We ran r²SCAN on Zn substituting for Si at the (110) twin boundary in MnP-type NiSi (substituting for Si 1.0 Å from the boundary plane, one solute atom per 0.68 nm²) (remark: not checked against measurements) and found that its E$_{seg}$ relative to a substitutional site in bulk NiSi (negative if bound) is 0.04 eV.
We ran rev-vdW-DF2 on adsorbed HCOOH on Mo(111) and found that its shortest O–Mo bond length between adsorbate and surface is 1.98 Å, its shortest C–Mo bond length between adsorbate and surface is 2.25 Å, its longest O–C bond in the adsorbed species is 1.52 Å, its r(C–H) within the adsorbate is 1.12 Å and its r(O–H) within the adsorbate is 0.98 Å.
We ran LC-ωPBE-D3(BJ)/SMD//B3LYP-D4 with no outer waters and a literature proton hydration energy on the reduction half-reaction [CoCl$_2$(H$_2$O)$_4$]⁺ + e⁻ → [CoCl$_2$(H$_2$O)$_4$] in water (remark: the same calculation in ωB97M-V/SMD missed its lab check; the method's mean absolute error on like measurements is 0.44 V; a closed shell was kept, though an open one is lower) and found that its standard reduction potential vs. SHE is 2.07 V.
When Ni on Al's site in wurtzite AlN (P63mc) (net spin 2 μB at charge -1 and 1 μB at charge -2) is calculated with DD-r2SCAN (remark: such values missed their lab check), the classical (Franck-Condon) emission energy for radiative electron capture at charge -1 is 0.37 eV, the Franck-Condon photoionization energy for electron release from charge -2 is 1.70 eV, the vertical photoluminescence energy for hole capture at charge -2 is 4.95 eV and the Franck-Condon photoionization energy for hole release from charge -1 is 6.28 eV.
When a surface Ga atom (bonded to 4 O, and to N of the adsorbate; 0.7 Å below the adsorbate-free surface's top heavy atom) beside reacted ZrCp(NMe2)3 (turned into C11H24N3Zr (with H from the slab, on Ga and O)) on amorphous InGaZnO$_4$ with 6.9 OH groups/nm² (adsorption density 0.86 nm⁻²) is calculated with PBEsol ΔSCF on r2SCAN+rVV10 geometries (remark: its lab check passed, but had no case like this; one small patch, and a learned potential made the glass; the surface is metastable, as it has a lower form; other products may be lower), the Ga 2p3/2 CLS relative to the substrate component is 0.42 eV.
We ran r2SCAN+rVV10 on atomic F adsorbed on Si0.5Ge0.5(100)-(2×1), with one Cl on each dimer atom (0.82/nm² coverage) (remark: one random arrangement of the alloy; a bond of the surface opens) and found that its shortest bond from adsorbate F to surface Si is 1.61 Å.
We ran r2SCAN+rVV10 on calcium- and zirconium-codoped wurtzite Al$_{0.75}$Sc$_{0.25}$N, with 2.08% and 2.08% of cation sites occupied, respectively (fully relaxed, single Al$_{34}$Sc$_{12}$ZrCaN$_{48}$ SQS) and found that its √(C$_{33}$^D/ρ) is 9.16 km s⁻¹.
We ran HSE06 on r2SCAN+rVV10 geometries on B1-phase AlN with Er occupying 50% of cation sites (fully relaxed, single Al$_{24}$Er$_{24}$N$_{48}$ SQS) (remark: this method missed its lab check; 4f levels left out) and found that its calculated bandgap (counting any defect levels) is 2.31 eV.
When MoO2Br2 adsorbed on a full inhibitor layer of (dimethylamino)trimethylsilane (bound by SiMe3(NMe2) + H* → SiC3H9* + C2H7N; 2.8 per nm²) on amorphous SiO2 with 4.1 OH per nm² (1.45 nm² cell) is calculated with ωB97M-V//r2SCAN+rVV10 (remark: not checked against measurements; one patch of a glass that a learned potential made; the slab has a lower form), the molecular adsorption energy (negative if bound) is -0.51 eV.
We ran transition-state theory with Eckart tunneling on PW6B95-D3(BJ)//ωB97X-D3(BJ) on the gas-phase ligand exchange Ru(dmpd)2 + Al(CH3)3 → Ru(dmpd)(CH3) + Al(dmpd)(CH3)2 (dmpd: 2,4-dimethylpentadienyl) (remark: not checked against measurements; in ωB97M-V at 300 °C it's limited by the products' separation, so only an upper bound) and found that its log10 rate constant (cm3 molecule-1 s-1, 100 °C, high-P limit) is -36.7, its log10 rate constant (cm3 molecule-1 s-1, 200 °C, high-P limit) is -30.3, its log10 rate constant (cm3 molecule-1 s-1, 300 °C, high-P limit) is -26.2 and its log10 rate constant (cm3 molecule-1 s-1, 400 °C, high-P limit) is -23.2.
When a free-standing 1.82 nm thick (110) film of NiAl (Pm-3m) (9 atomic layers, 300 K, current along [001]) is calculated with RPBE on rescaled r2SCAN geometries (remark: not checked against measurements), the ballistic electrical conductance per unit transverse length is 23.2 G₀/nm, the area-normalized ballistic conductance is 0.970 ×10¹⁵ S/m², the ballistic conductance per unit area relative to bulk is 1.00 and the (σ/τ)/(σ/τ)_bulk at equal constant τ is 0.851.
When a two-atom system of uncharged Cs and Ta in free space (head-on approach along the lowest potential curve found, at the stated c.m. energy) is calculated with scalar-relativistic CCSD(T) (remark: not checked against measurements; lacks spin-orbit coupling, which matters here), the closest-approach distance at 1 eV is 2.407 Å, the closest-approach distance at 30 eV is 1.603 Å and the closest-approach distance at 100 eV is 1.292 Å.
When the gas-phase dissociative ionization e⁻ + SiCl2(NHtBu) → SiCl(NHtBu) + Cl⁺ + 2 e⁻ is calculated with B2GP-PLYP-D3(BJ)//ωB97X-D3(BJ) (remark: not checked against measurements), the 0 K thermochemical threshold energy is 15.57 eV.
When the CsCl-type NiAl(110) / 4 atomic planes of bcc W(110) / CsCl-type NiAl(110) junction (listed from the bottom up, matched at 4:6:4 surface cells, strained by up to 2.9%, each crystal's close-packed rows turned from the last one's by 16° then 16°) is calculated with r²SCAN (remark: an idealized interface), the net areal charge density σ$_{Bader}$ of the lower NiAl is 2.1 e/nm², the net charge per unit area of the W from Bader analysis is -4.2 e/nm² and the net Bader charge per unit area of the upper NiAl is 2.1 e/nm².
We ran r2SCAN+rVV10//rev-vdW-DF2 on bond cleavage in MoO$_2$(NH$_2$)Cl$_2$* yielding MoO$_2$(NH)Cl$_2$* and H* on the Mo/N-terminated (001) facet of β-phase Mo$_2$N (remark: this method puts whole depositions too far uphill) and found that its reaction energy with each species adsorbed separately is 0.60 eV.
When Sn in an interstitial position in tetragonal WSi$_2$ (I4/mmm) is calculated with RPBE on r2SCAN geometries (remark: not checked against measurements; may not be converged with the cell's size; a lower, disordered structure isn't counted; it pushes an atom of Si off its site), the Sn defect formation energy (reference: elemental bulk Sn) is 8.35 eV.
We ran r2SCAN+rVV10 on SiMe3(OMe) adsorbed on hydroxylated monoclinic ZrO2(-111), with 4.5 bridging OH per nm² (molecular adsorption, coverage 0.75 nm⁻²) (remark: a bond of the surface opens) and found that its shortest bond from adsorbate O to surface Zr is 2.38 Å, its largest adsorption-induced change in Si-O bond length is 0.056 Å and its largest adsorption-induced change in C-O bond length is 0.041 Å.
We ran RPBE//r2SCAN+rVV10 on the reaction Hf* + 4 F* + HCl(g) → Hf vacancy + HfF3Cl(g) + HF(g) at a top Hf atom (originally bonded to already come out onto the surface, 6.3 Å from its site, and has 6 F) on fluorinated monoclinic HfO2(-111), with 18.3 F per nm² (in a rebuilt form of the surface, 1.31 nm² cell) (remark: r2SCAN+rVV10 missed its lab check on which materials etch; the surface has many rebuilt forms, and lower ones may exist; the surface is metastable, as it has a lower form) and found that its overall ΔE per removed atom is 1.25 eV.
We ran transition-state theory on HSE06-D3(BJ)//r2SCAN+rVV10 on the reaction O-[C2H6ClSi]* + MoCl5 → O-MoCl4* + [C2H6ClSi]Cl at a full inhibitor layer of dichlorodimethylsilane (bound by SiMe2Cl2 + H* → SiC2H6Cl* + HCl; 3.6 per nm²) on amorphous Al$_2$O$_3$ with 7.2 OH/nm² (1.11 nm² slab cell, gas phase at 10 Pa) (remark: not checked against measurements; from a constrained structure, not a true saddle; one patch of a glass that a learned potential made; the slab has a lower form; with estimated vibrations) and found that its activation energy for reaction out of the adsorbed state from the Arrhenius equation at 400 °C is 3.48 eV, its log10 of the forward rate constant from the adsorbed state (s⁻¹) at 400 °C is -15.7 and its base-10 logarithm of the reactive sticking coefficient, 400 °C is -28.6.
When the reaction TiCp(NH)Cl3* → TiCpCl3* + NH* on N/Ti-terminated TiN(100) is calculated with rev-vdW-DF2 (remark: this method puts whole depositions too far uphill), the reaction energy with each species adsorbed separately is 1.73 eV.
We ran PBEsol on HSE06 geometries on a Si dangling bond (backed by two Si and one O) (charge +1; 0.9 Å into the Si from the Si/SiO2 interface at the channel's upper face; nearest its centre are Si at 0.0 Å, O at 1.6 Å and Si at 2.3 Å) in a stack of La-doped HfO$_2$/SiO$_2$/Si(001) (remark: atoms' shifts narrowly missed their lab check; one small model of the interface) and found that its defect-induced Si 2p core-level binding energy shift (initial-state approximation, mean of 2 atoms at 3.9 Å from the defect centre, lower-valued of 2 groups there) is 0.29 eV, its defect-induced Si 2p core-level binding energy shift (initial-state approximation, single atom at 3.9 Å from the defect centre, higher-valued of 2 groups there) is 0.36 eV, its defect-induced initial-state O 1s CLS of a single atom at 3.9 Å from the centre of the defect is 0.11 eV, its defect-induced initial-state O 1s CLS of a single atom at 4.0 Å from the centre of the defect is 0.24 eV, its defect-induced ΔE$_B$(Si 2p) (initial state, one atom 4.0 Å from the defect center, lower of 2 distinct values there) is 0.27 eV and its defect-induced Si 2p core-level binding energy shift (initial-state approximation, single atom at 4.0 Å from the defect centre, higher-valued of 2 groups there) is 0.36 eV.
When adsorbed atomic F on Si-terminated NbSi$_2$(10$\bar{1}$2) is calculated with rev-vdW-DF2 (remark: this method missed its lab check on binding energies), the harmonic ΔG$_{ads}$ at 200 °C, 10 Pa is -4.12 eV, the harmonic ΔG$_{ads}$ at 300 °C, 10 Pa is -3.91 eV and the harmonic ΔG$_{ads}$ at 400 °C, 10 Pa is -3.70 eV.
We ran PBE0-D3(BJ)//ωB97X-D3(BJ) on the gas-phase DEA channel S(OH) + e⁻ → S⁻ + OH (remark: not checked against measurements) and found that its 0 K thermochemical threshold energy is 1.24 eV.
We ran r2SCAN+rVV10 on a full inhibitor layer of acetylacetone (enol) (bound by Hacac + OH* → C5H7O2* + H2O) on Cu$_2$O(100) with 5.6 bridging OH/nm² (model of native copper oxide) (A = 1.43 nm², θ = 2.8 molecules nm⁻²) (remark: this method missed its lab check on layers' densities and losses) and found that its mean ΔE$_{rxn}$ per molecule is -0.35 eV and its reaction energy for re-adsorption of the most weakly bound molecule is -0.40 eV.